Simulation summary

Be₃CdSe₄ (P-43m) by PBEsol+D3(BJ) (remark: doubtful: it includes the strain energy of another functional's geometry) => energy of mixing ΔE_mix (reference states: BeSe and CdSe, both in space group F-43m) 57.99 meV atom⁻¹
BeCdSe₂ (P-4m2) by DFT (r2SCAN) (remark: doubtful: the cell and its end members may not have kept one structure) => energy of mixing ΔE_mix (reference states: BeSe and CdSe, both in space group F-43m) 77.51 meV atom⁻¹